Simulation summary

wurtzite GaN (space group P63mc), P on N's site next to interstitial N, charge +1 by DFT-r2SCAN (remark: such values missed their lab check, which had only other elements) → initial-state Ga 2p core-level binding energy shift relative to the pristine crystal for an atom 1.1 Å from the defect center 1.11 eV, initial-state Ga 2p core-level binding energy shift relative to the pristine crystal for an atom 2.9 Å from the defect center 0.18 eV, initial-state Ga 2p core-level binding energy shift relative to the pristine crystal for an atom 3.0 Å from the defect center 0.80 eV, initial-state Ga 2p core-level binding energy shift relative to the pristine crystal for an atom 3.2 Å from the defect center 0.65 eV, initial-state chemical shift of the gallium 2p binding energy, referenced to the perfect host, for the atom with the 3rd highest value among 3 distinct kinds located 3.3 Å from the centre of the defect 0.30 eV, gallium 2p initial-state chemical shift in binding energy, referenced to the perfect lattice, for the atom with the 2nd highest value among 3 distinct kinds lying 3.3 Å from the centre of the defect 0.37 eV